DFT results

Q: What does RPBE//rev-vdW-DF2 give for C2* → 2 C* on the Cu(111) surface (remark: not checked against measurements)?
A: The reaction energy (each species adsorbed separately) is 3.19 eV.

Task: estimate the r2SCAN+rVV10 result for Y-doped monoclinic HfO2 (P21/c) with 6.25% of cation sites doped, charge-compensating O vacancies on 1.56% of O sites and uncompensated O vacancies on a further 3.12% (zero stress, one Hf30Y2O61 special quasirandom structure (SQS)).
Answer: mean Bader charge of Y 2.22 e, mean Bader charge of Hf 2.63 e and mean Bader charge of O -1.37 e

Q: What does r2SCAN+rVV10 give for the reaction Hf(NEtMe)4 → C12H31HfN4* + H* (by C-H scission; Hf(NEtMe)4 = tetrakis(ethylmethylamido)hafnium) at a full inhibitor layer of butanethiol (bound by BuSH → C4H9* + S* + ½ H2; 2.7 per nm²), less one molecule per cell, on bare W(110) (1.48 nm² cell)?
A: The reacting C-H distance at the transition state is 1.78 Å, the reacting H-W distance at the transition state is 1.89 Å and the reacting C-W distance at the transition state is 3.00 Å.

Task: estimate the transition-state theory on optB88-vdW//r2SCAN+rVV10 result for the reaction O-H* + MoCl5 → O-MoCl4* + HCl on (101) surface of α-cristobalite SiO2 with 4.9 single Si-OH groups per nm² (1.63 nm² surface unit cell, gas-phase pressure of 10 Pa) (remark: r2SCAN+rVV10 missed its lab check on sticking probabilities; a higher saddle may lie on the way; includes a surface proton's move).
Answer: log10 of the net rate per site in s⁻¹, ignoring competing reactions (150 °C) 4.2, log10 of the net rate per site in s⁻¹, ignoring competing reactions (250 °C) 4.1, log10 of the net rate per site in s⁻¹, ignoring competing reactions (350 °C) 4.1 and log10 of the net rate per site in s⁻¹, ignoring competing reactions (450 °C) 4.1

Task: estimate the PW6B95-D3(BJ)//ωB97X-D3(BJ) result for the product complex of the gas-phase abstraction VCl4 + SiH3 → VCl3 + SiH3Cl (triplet) (remark: not checked against measurements).
Answer: enthalpy at 298 K relative to the separated reactants -243.1 kJ/mol

Task: estimate the r2SCAN result for Na_In in cubic indium oxide (charge q = -2, host site In (CN 6, d(In–O) = 2.18 Å)) (remark: such values missed their lab check).
Answer: initial-state O 1s binding-energy shift from the perfect crystal (mean over 6 atoms 2.3 Å from the defect's centre) -1.36 eV

Task: estimate the PBE0-D3(BJ)//ωB97X-D3(BJ) result for the electron-impact fragmentation of MnI3 gas into the cation MnI2⁺ and the atomic anion I⁻ (remark: not checked against measurements).
Answer: thermochemical threshold energy at 0 K 7.30 eV

Task: estimate the HISS result for chlorine interstitial (Cl_i) in amorphous In-Zn oxide with In:Zn = 1:5 (for EF at the CB minimum and ½Cl2 as the reservoir, at the position where Cl settles at charge -1 as chloride, with bond distances to Zn of 2.38, 2.44 and 2.66 Å) (remark: a learned potential made the glass; not checked against measurements; one site in one model; includes a lasting rearrangement of the glass).
Answer: formation energy (charge -1) -1.16 eV

Task: estimate the HSE06 result for an As_C-V_C pair in cubic diamond (carbon) (most stable geometry for each charge state).
Answer: transition level above valence band (+1/0) 0.54 eV, pressure coefficient of the transition level's height above the valence band (+1/0) -2 meV/GPa and pressure coefficient of the transition level's depth below the conduction band (+1/0) 7 meV/GPa

Q: What does ωB97X-D3(BJ) give for gaseous RuF(OH)⁺ (quartet, cation of: fluoro(hydroxo)ruthenium) (remark: a ground state's spin is unsure)?
A: The zero-point energy is 0.394 eV.

Q: What does PBEsol give for P42/nmc-phase Hf0.5Zr0.5O2 whose cation sites are 6.25% Sc and whose O sites are 1.56% vacant, the vacancies compensating the dopant (zero stress, one Hf15Zr15Sc2O63 special quasirandom structure (SQS)) (remark: not checked against measurements)?
A: The mean optical permittivity is 5.35.

Q: What does r2SCAN+SOC give for hexagonal HfBe2 in P6/mmm (r²SCAN geometry) (remark: the lattice has imaginary phonons at 295 K in one or more functionals)?
A: The product ρλ of resistivity and mean free path (constant mean free path, along a) is 10.7 ×10⁻¹⁶ Ω m², the product ρλ of resistivity and mean free path (constant mean free path, along c) is 7.00 ×10⁻¹⁶ Ω m² and the product ρλ of resistivity and mean free path (constant mean free path, from the conductivity's mean over directions) is 9.10 ×10⁻¹⁶ Ω m².